First-principles data

an O vacancy near the interface of amorphous SiO2 on amorphous InGaZnO4 (model 2), 0.5 Å into the amorphous SiO2 from interface 2, total charge +1, reaction: H in the O vacancy → the vacancy + H on a nearby anion; r²SCAN + transition-state theory with a kT/h prefactor (remark: one path at one site in one model; not checked against measurements); log10 of the zero-point-corrected forward rate per second (at 125 °C) -21.2; log10 of the zero-point-corrected forward rate per second (at 400 °C) -7.0
an isolated pair of neutral Cs and Tl atoms, lowest electronic state found, relative to the separate atoms; scalar-relativistic LDA (remark: not checked against measurements); interaction energy (0.9 Å apart) 593.6 eV; interaction energy (1 Å apart) 376.7 eV; interaction energy (1.1 Å apart) 243.0 eV
ordered Hf0.5Zr0.5O2 in P-1, As on the Hf site, atomically ordered alloy; r²SCAN with HSE06 band edges (remark: this method missed its lab check on levels); zero phonon line (electron capture at charge +1) 2.72 eV; relaxation energy (electron capture at charge +1) 1.79 eV; mean phonon energy (electron capture at charge +1) 49 meV; lower bound on the Huang Rhys factor (electron capture at charge +1) 36.4; classical barrier to nonradiative capture (electron capture at charge +1) 0.12 eV; emission width at 300 K (electron capture at charge +1) 0.81 eV
Ge-doped CaTiO3 perovskite (1 Ge replacing Ti per 8 f.u.), stress-free P-1 reference state, axes a_pc ≤ b_pc ≤ c_pc, monodomain at 0 K, fixed-strain boundary conditions; r²SCAN+rVV10 with PBEsol's Born charges and ε∞ (remark: this method missed its lab check; functionals disagree over twofold along one direction; r2SCAN+rVV10 overestimates undoped CaTiO3's permittivity); mean static permittivity 197; static permittivity along a 155; static permittivity along b 211; static permittivity along c 224
Si, H–C defect pair (H(i)–C(Si)), C3v-symmetric defect, net charge +1; RPBE at r²SCAN's lattice; bond length C-H (at the defect, 64-site cell) 1.119 Å
Ruddlesden-Popper Ba2TiO4, (001) film at +2% biaxial strain, space group Cmcm, the ideal Ruddlesden-Popper cell's axes a ≤ b, single domain at 0 K and fixed strain; LDA (remark: the same calculation in r2SCAN+rVV10 missed its lab check); lowest principal static permittivity 18.3; middle principal static permittivity 38.8; highest principal static permittivity 68.2
gas-phase reaction SiEtCl3 → SiHCl3 + C2H4; CCSD(T)//PBE0-D3(BJ) (remark: not checked against measurements); reaction enthalpy at 298 K 142.8 kJ/mol
adsorbate-free CoSi2(111) cut to expose an intact Si-Co-Si sandwich layer, C atom (in C2H5Zn; bonded to 3 H and C) of reacted ZnEt2 (split into C2H5Zn (on Co and Si) and C2H5 (on Si)), coverage 0.91 × 10¹⁴ cm⁻²; RPBE ΔSCF on r²SCAN+rVV10 geometries (remark: not checked against measurements; other products may be lower); core-level C 1s binding-energy shift (relative to C bonded to 3 H and C in gaseous ZnEt2, after adding the adsorbate-free surface's work function) -1.44 eV
amorphous InGaZnO4 cooled from the melt at 3 K/ps, In atom (bonded to 6 O; 3.52 Å from the defect) at an O vacancy holding two H (charge +2; as one H on metal and a hydroxyl; the missing O was bonded to 2 In and 1 Ga; nearest metals Ga at 1.9 Å, In at 2.0 Å, In at 2.3 Å, Ga at 3.3 Å and Zn at 3.6 Å); LAK on r²SCAN geometries (remark: such values missed their lab check, which had only other elements; a learned potential made the glass; the sign means little, as η is near 1); quadrupole coupling C_Q of ¹¹⁵In -139 MHz
bare Rh(111), O atom (bonded to C and Si, and to Rh of the surface; one of 3 alike) of intact adsorbed Si(OEt)4, coverage 1.01 per nm²; r²SCAN on r²SCAN+rVV10 geometries (remark: the hole is probably overscreened in this small cell); Bader charge of O (with the core hole, counting its charge) -0.82 e; adsorbate's gain of Bader electrons with the core hole (which overstates the charge transfer) 0.41
hexafluoroacetylacetone (enol) adsorbed on bare monoclinic HfO2(-111), non-dissociative adsorption, θ = 0.76 nm⁻²; HSE06-D3//r²SCAN+rVV10 (remark: not checked against measurements; at best metastable, as a reacted form is lower in r2SCAN+rVV10); adsorption energy (negative if bound) -2.48 eV
amorphous mixed oxide of indium, gallium and zinc in the atomic proportions 1:3:6, Ga atom (neighbours O at 1.81, 1.81 and 1.89 Å; nearest metal Zn at 2.68 Å; 1.83 Å from the defect) with the most spin in its sphere at an O vacancy (charge +1; the missing O was bonded to 2 Ga and 2 Zn; nearest metals Ga at 1.8 Å, Zn at 2.2 Å, Zn at 2.4 Å, Ga at 3.0 Å and Zn at 3.1 Å); LAK on r²SCAN geometries (remark: not checked against measurements; a learned potential made the glass; it may ionize in a larger cell; the isotropic part lacks core polarization; this form is never the stable one in HSE06); isotropic ⁶⁹Ga hyperfine coupling 1792 MHz; principal ⁶⁹Ga hyperfine value (smallest in size) 1721 MHz; principal ⁶⁹Ga hyperfine value (middle in size) 1724 MHz; principal ⁶⁹Ga hyperfine value (largest in size) 1931 MHz
clean (100)-oriented TiN surface, reaction ethanedithiol → C2H5S2* + H* (by S-H scission, with the H going to the surface's N; ethanedithiol = 1,2-ethanedithiol), 1.16 nm² slab cell, gas phase at 10 Pa; transition-state theory on optB88-vdW//r²SCAN+rVV10 (remark: r2SCAN+rVV10 missed its lab check on sticking probabilities; its electronic state is in doubt; the product can fall back, so it assumes a further step that takes 1 s); log10 of the net rate per site in s⁻¹, ignoring competing reactions (150 °C) 1.3; log10 of the net rate per site in s⁻¹, ignoring competing reactions (250 °C) -1.2; log10 of the net rate per site in s⁻¹, ignoring competing reactions (350 °C) -3.2; log10 of the net rate per site in s⁻¹, ignoring competing reactions (450 °C) -4.6
CHCH2CH2C/Ru(0001) adsorption system; rev-vdW-DF2; shortest bond from adsorbate C to surface Ru 2.01 Å; shortest bond from adsorbate H to surface Ru 1.84 Å; longest C-C bond length within the adsorbate 1.55 Å; longest C-H bond length within the adsorbate 1.21 Å
dried amorphous SiO2 surface with strained, exposed Si and a free OH density of 1.4 nm⁻², Si atom (bonded to 3 C and N) of intact adsorbed trimethyl(pyrrolidino)silane, coverage 0.69 × 10¹⁴ cm⁻²; r²SCAN ΔSCF on r²SCAN+rVV10 geometries (remark: not checked against measurements; one small patch, and a learned potential made the glass; the surface is metastable, as it has a lower form); core-level Si 2p3/2 binding-energy shift (relative to Si bonded to N and 3 C in gaseous SiMe3(NC4H8)) 1.53 eV; initial-state part of the Si 2p3/2 shift (relative to Si bonded to N and 3 C in gaseous SiMe3(NC4H8)) 2.23 eV; final-state (screening) part of the Si 2p3/2 shift (relative to Si bonded to N and 3 C in gaseous SiMe3(NC4H8)) -0.70 eV
wurtzite AlN with Zn on 16.7% of the cation sites and Si on 16.7% of the cation sites, (0001) film at +2% biaxial strain, one quasi-random Al32Zn8Si8N48 cell; r²SCAN+rVV10 (remark: not checked against measurements); lattice constant a 3.160 Å; lattice constant c 4.941 Å
gaseous SiEtCl, name: chloro(ethyl)silicon; ωB97M-V//ωB97X-D3(BJ); ground-state spin multiplicity 1
β-Si3N4 in P63/m, interstitial Si, net spin 0 μB at charge -2 and 1 μB at charge -3; r2SCAN (remark: a lower electronic state was found; one vibration describes it poorly; from an extrapolated curve; such values missed their lab check); Huang Rhys factor (charge -3, from the geometry of charge -2) 8.1
single Cu atom on Se-deficient freestanding monolayer 1T-HfSe2, one Se atom removed from the top surface; r²SCAN+rVV10 (remark: not checked against measurements); barrier to pass through the sheet from where it lands (from above) 0.99 eV; barrier to pass through the sheet from where it lands (from below) 0.48 eV
aqueous conversion of [Ti(HPO4)(OH)3(H2O)2]⁻ (distorted octahedral, singlet, ligand bound by 1 phosphoryl O, protonated at phosphoryl O) to [Ti(HPO4)(OH)3(H2O)]⁻ (octahedral, singlet, ligand bound by 2 phosphoryl O, protonated at phosphoryl O), balanced by liquid water; ligand, in any protonation state: phosphate; LC-ωPBE-D3(BJ)/SMD//B3LYP-D4 with no outer waters (remark: not checked against measurements); standard Gibbs energy change at 25 °C -9.8 kJ/mol
distorted cubic TaN(100) without adsorbates, Al atom (bonded to 3 C, and to N of the surface) of intact adsorbed AlMe3, coverage 0.65 × 10¹⁴ cm⁻²; RPBE ΔSCF on r²SCAN+rVV10 geometries (remark: its lab check passed, but had no case like this; the thin slab distorts; the surface is metastable, as it has a lower form; the slab is probably too thin, so it may be 0.4 eV off; its calibration, in a metal, may not carry over); core-level Al 2p3/2 binding energy (from the Fermi level, calibrated to one measured line) 73.84 eV
neutral loss of PF3 on electron ionization of gaseous IrH(PF3)2 (products: IrH(PF3)⁺ + PF3 + 2 e⁻); PBE0-D3(BJ)//ωB97X-D3(BJ) (remark: not checked against measurements); thermochemical threshold energy at 0 K 10.00 eV
slab of Si0.5Ge0.5(100)-(2×1) with one Cl at each end of every surface dimer, recoil ejection of SiCl from the surface, kick along the outward normal to the group SiCl as a whole, which has 1 Si-Si and 2 Si-Ge bonds to the surface and whose Si lies 2.05 Å below the highest atom, 1.22 nm² cell at 0 K, one trajectory after a recoil of 7.958 eV; r²SCAN molecular dynamics; force pulling the SiCl back (at 12.23 fs) 3.53 eV/Å; force pulling the SiCl back (at 23.89 fs) 4.37 eV/Å; force pulling the SiCl back (at 37.22 fs) 2.49 eV/Å; force pulling the SiCl back (at 57.04 fs) 1.15 eV/Å; force pulling the SiCl back (at 74.9 fs) 0.89 eV/Å; force pulling the SiCl back (at 99.19 fs) 0.70 eV/Å
amorphous mixed oxide of indium, gallium and zinc in the atomic proportions 10:1:1, O atom (neighbours In at 2.08 Å (which has 5 O), In at 2.14 Å (6 O), In at 2.25 Å (6 O)), undefected host, quenched structure no. 4, broadening width 1 eV, energies corrected to reproduce the experimental peak in ZnO; r²SCAN with a full core hole (remark: such values missed their lab check; a learned potential made the glass); onset of the O K-edge absorption (where the cross-section reaches 0.25 Mb) 530.59 eV; centroid of the O K-edge absorption (over 528 to 548 eV) 538.29 eV; peak energy of the O K-edge absorption (1st of 2 peaks) 532.3 eV; peak energy of the O K-edge absorption (2nd of 2 peaks) 538.6 eV
reaction Ru(acac)3(g) + 15 SiHCl3(g) → RuSi(s) + 15/2 SiCl4(g) + 13/2 SiCl2(g) + 15/2 C2H2(g) + 7/2 H2(g) + 2 HCl(g) + 6 H2O(g), acac: acetylacetonate; optB88-vdW//rev-vdW-DF2 (remark: this method missed its lab check, putting depositions too far uphill); electronic reaction energy 27.03 eV; reaction free energy with each gas at 1 bar (200 °C) 13.86 eV; reaction free energy with each gas at 1 bar (300 °C) 11.34 eV; reaction free energy with each gas at 1 bar (400 °C) 8.83 eV
α-Al2O3, O–O defect pair (O(i)–O(i)), charge -1, spin 1/2, about C1 symmetry, nucleus: O with 4 Al at 1.83 to 1.99 Å, 2.29 Å from the atom with the most spin; HSE06 (remark: this charge is never the stable one); principal ¹⁷O hyperfine value (smallest in size) -6.82 MHz; principal ¹⁷O hyperfine value (middle in size) -6.97 MHz; principal ¹⁷O hyperfine value (largest in size) -16.8 MHz; core-polarization part of the isotropic ¹⁷O hyperfine coupling 2.29 MHz
amorphous In-Ga-Zn oxide (In:Ga:Zn = 1:3:2), Zn atom (with a share of the trapped electrons; neighbours O at 1.92, 2.04 and 2.10 Å; nearest metal In at 2.52 Å; 4.68 Å from the defect) at an O vacancy holding one H (charge -1; as H on metal; the missing O was bonded to 1 In, 1 Ga and 2 Zn; nearest metals Ga at 1.5 Å, Zn at 1.9 Å, Zn at 2.6 Å, In at 2.7 Å and Ga at 3.6 Å); r2SCAN (remark: a learned potential made the glass; it may ionize in a larger cell; metals trap two of the electrons, and in HSE06 such forms are almost never as stable as charge +1); gain of s electrons in the atom's sphere (relative to the same atom without the defect) 0.09
splitting of Si(CH3)2(OH)–OH (a cluster mimicking low-k organosilica) at the Si–O bond by HF2⁻ under aqueous conditions, associative pathway, 3 additional explicit waters, etchant concentration 1 mol/L; PBE0-D3(BJ)/SMD//B3LYP-D4 (remark: this method missed its lab check); Gibbs energy of the reactant complex relative to the separated reactants (25 °C) 14.4 kJ/mol; Gibbs energy of the first transition state relative to the separated reactants (Si-F forms and H transfer, 25 °C) 70.3 kJ/mol; Gibbs energy of the intermediate relative to the separated reactants (adduct, 25 °C) 53.8 kJ/mol; Gibbs energy of the second transition state relative to the separated reactants (Si-O breaks, 25 °C) 55.9 kJ/mol; Gibbs energy of the product complex relative to the separated reactants (25 °C) 9.0 kJ/mol
RbTe6 in C2/c, r²SCAN meta-GGA geometry, axes labelled c, a, b from longest to shortest; HSE06 + Boltzmann transport with a constant mean free path (remark: the same calculation in r2SCAN missed its lab check; without dispersion, so weakly bound layers or chains may lie too far apart; so anisotropic that a polycrystal's value can lie far from the mean; numerically unsure, as it hardly conducts in one direction); apparent carrier density from the size of the mean Hall coefficient at 295 K 0.115 ×10²² cm⁻³
gas-phase reaction GaH3(PH3) → GaH3 + PH3; a collision-limit estimate on ωB97M-V//PBE0-D3(BJ) (remark: not checked against measurements); log10 of an upper bound on the high-pressure rate constant in s⁻¹ (200 °C) 11.4; log10 of an upper bound on the high-pressure rate constant in s⁻¹ (300 °C) 12.1; log10 of an upper bound on the high-pressure rate constant in s⁻¹ (400 °C) 12.7
cubic AlP, B on the P site, charge state -2, free-carrier scattering neglected; HSE06 (partly with r²SCAN force constants) + T-matrix and Boltzmann transport (remark: the same calculation in r2SCAN missed its lab check on dopants that give free carriers; the defect's scattering is probably a little low); lattice thermal conductivity at 300 K (1e17 defects/cm³) 105 W/(m K); lattice thermal conductivity at 300 K (1e18 defects/cm³) 105 W/(m K); lattice thermal conductivity at 300 K (1e19 defects/cm³) 101 W/(m K); lattice thermal conductivity at 300 K (1e20 defects/cm³) 81.2 W/(m K); lattice thermal conductivity at 300 K (1e21 defects/cm³) 42.9 W/(m K)
pristine (110) facet of W, ordered monolayer of the carboxylic acid C3H6O2 (R-COOH → RCOO* + ½ H2, R = ethyl); r²SCAN+rVV10 on rev-vdW-DF2 geometries (remark: not checked against measurements; a small difference, which magnifies errors); reaction energy per added molecule (on going from 4.04 to 4.72 per nm², negative if favourable) -2.8 eV